HgIn4P4Te (space group R3m) by DFT (LDA) -> volume 26.5 Å³ per atom